Computed values

Ba2Sr3Pd (C2/m); hybrid DFT (HSE06); calculated band gap E_g 0.00 eV
F8MgSrZn2 (Cmmm, No. 65); B1WC; calculated band gap E_g 6.71 eV